CdZnP₂S₆ (C2), -1% equibiaxial strain in (001)
functional: PBE+D3(BJ)
CBM effective mass: 0.29 m_0

rhombohedral Sb (R-3m), +2% biaxial strain in the (0001) plane
functional: PBEsol+D3(BJ)
remark: doubtful
N(E) within ~0.2 eV of EF: 0.086 states/eV per atom